crystal, case, functional, remark, stable charge with the Fermi level at the VBM of Al0.25Ga0.75N [e], stable charge with the Fermi level at the CBM of Al0.25Ga0.75N [e]
an Al vacancy near the interface of SiO2 on the polar faces of Al0.25Ga0.75N, "5.8 Å into the Al0.25Ga0.75N from interface 1, the metal face, (0001), of Al0.25Ga0.75N against SiO2, at a site bonded to 4 N", HSE06, one site in one model; shallow levels aren't counted; the defect moves or rebonds away from this site, 4, -3
oxygen vacancy with an added nitrogen atom near the interface of Al2O3 deposited on Al0.25Ga0.75N(0001), "Ga-face (0001) Al0.25Ga0.75N/a-Al2O3 interface 1, 0.8 Å into the Al2O3", r²SCAN, one site in one model; shallow levels aren't counted, 2, -1
"Se-for-N substitution at a threefold N bonded to two Si and one Ga, close to the interface between Si3N4 and the polar faces of Al0.25Ga0.75N", "1.4 Å on the a-Si3N4 side of interface 1, Al0.25Ga0.75N(0001) metal face", HSE06, one site in one model; shallow levels aren't counted; the carrier is trapped on other atoms nearby, 1, 0.00